Computed values

Within LDA, MnCoPt3Ni3 [P-4m2] (-1.5% biaxial strain in the (001) plane) is found to have a volume of 12 Å³/atom.
Ga2GeMgN4 [I-4] (-0.75% biaxial strain in the (001) plane) was studied in PBEsol, where its volume equals 11 Å³/atom.